At the r2SCAN0 level, CsOH [Cmc21] shows a unit cell dimension a of 4.306 Å, a unit-cell parameter b of 11.385 Å and a c lattice constant of 4.486 Å.